DFT results

| Compound | Symmetry | Theory | Remark | Orientationally averaged effective hole mass (harmonic average) [m_e] |
|---|---|---|---|---|
| CsInTe2 | Ama2 | r²SCAN | - | 0.682 |
| C5H13Cl3N2Cd | P21 | optB88-vdW | doubtful | 3.464 |